Within a hydrogen-like model (on r2SCAN's band mass), B at the Cd position in Cd2SeTe2Zn (space group No. 36) (remark: a hydrogen-like estimate) is found to have a donor level below the CBM (HSE06) of 0.01 eV and a deepest defect level from the nearest band edge (HSE06) of 0.01 eV.

Within r2SCAN meta-GGA, NiO32Se8Te7 (space group No. 1) is found to have a formation energy per atom of -0.87 eV per atom.

MgNbPt2 (space group I4/mmm) was studied in r2SCAN meta-GGA, where its formation energy per atom equals -0.63 eV per atom.

Within r2SCAN meta-GGA, the (20-25) facet of Hf2Ni3Si (space group No. 166) (nonmagnetic calculation) is found to have an E_surf of 2.21 J/m².

BeCdS2 (space group No. 33) was studied in HSE06+D3, where its computed direct band gap equals 3.74 eV, its computed Eg (with SOC) equals 3.72 eV, its volumetric mass density equals 4.20 g cm⁻³ and its ΔE vs. competing phases equals 26 meV per atom.

GeScV (space group No. 139) was studied in DFT (PBEsol), where its computed band gap equals 0.00 eV.

Ga2BiTe (space group P4/mmm) was studied in DFT (PBEsol), where its bulk modulus equals 56 GPa.

Within r2SCAN+rVV10, a neutral Mg vacancy in wurtzite MgTe (space group P63mc) is found to have a M_tot(with vacancy) − M_tot(pristine) of 0.00 Bohr magnetons.

In2NiSn4Y2 (space group No. 65) was studied in r2SCAN meta-GGA, where its net magnetic moment μ equals 0.00 μB per atom.

CNiZr3 (space group No. 63) was studied in r2SCAN meta-GGA, where its formation energy per atom equals -0.60 eV per atom.

Within r2SCAN meta-GGA, S6SnTa3 (space group No. 193) is found to have a shear modulus of 47 GPa and a Young's modulus of 115 GPa.

Hf8Mg15O32Pd (space group No. 1) was studied in r2SCAN meta-GGA, where its volume per atom equals 12.8 Å³/atom.

AsCoCr (space group No. 189) was studied in r2SCAN meta-GGA, where its highest magnetic moment on any atom equals 3.13 Bohr magnetons, its Js equals 1.25 T, its absolute value of the spin polarization at EF equals 44 % and its min(E_non-FM) − EFM equals 33 meV per magnetic atom.

Within HSE06 hybrid DFT, BaGa2B2O7 (space group Cmcm) is found to have a computed direct band gap of 6.06 eV and a computed Eg (with SOC) of 6.03 eV.

A H interstitial in Heusler MgNi2Sn was studied in r2SCAN meta-GGA, where its binding energy Eb of one inserted H atom equals -0.42 eV, its volume occupied by a single inserted H atom equals 4.2 Å^3 and its change in total magnetization of the cell upon insertion of one H atom equals 0.00 Bohr magnetons.

Within r2SCAN meta-GGA, the (0001) facet of BLaPt4 (space group No. 191) is found to have an E_surf of 1.52 J/m².

silicon monoselenide (SiSe) (space group No. 53) was studied in HSE06 hybrid DFT, where its computed direct band gap equals 1.10 eV and its computed Eg (with SOC) equals 1.09 eV.

Cu2MgSnTe4 (space group No. 121) was studied in HSE06+D3, where its volume per atom equals 28.6 Å³/atom.

copper tantalum telluride (Cu3TaTe4) (space group No. 215) was studied in r2SCAN+rVV10, where its volumetric mass density equals 6.90 g cm⁻³, its ΔE vs. competing phases equals 229 meV per atom and its cohesive energy Ec equals 3.88 eV per atom.

Within HSE06 hybrid DFT, CaMgO8Te2 (space group No. 13) is found to have a computed direct band gap of 4.06 eV.

Within r2SCAN meta-GGA, the (012) surface of Ca2Ga3Si (space group Pmm2) is found to have an E_surf of 0.91 J/m².

Within r2SCAN meta-GGA, the (0001) facet of CoCuSn2Zr2 (space group No. 156) is found to have an E_surf of 1.66 J/m².

Within r2SCAN meta-GGA, the (111) facet of Co2ScZr3 (space group No. 227) (remark: on the Zr3Co side of (111), with the saddle 0.30 eV below the gas) is found to have an activation barrier Ea for dissociative adsorption of H2(g) calculated with the r2SCAN functional of 0 eV.

Within the study of doping limits (r2SCAN, against HSE06's band edges), zinc blende ZnS is found to have a CBM energy minus n-type Fermi-level pinning energy of 0.12 eV, a p-type Fermi-level pinning energy above the valence-band maximum of -0.36 eV and a larger of the n-type and p-type doping limits of 0.12 eV.